First-principles data

compound; case; theory; remark; C_Q(¹⁷O) [MHz]; η (EFG)
InGaZnO4 in a low-density amorphous state at 5.53 g/cm³; O atom (bonded to 1 In, 1 Ga and 2 Zn at 1.87 to 2.14 Å), defect-free quenched configuration #8; r2SCAN meta-GGA; "such values missed their lab check; a learned potential made the glass"; 3.17; 0.28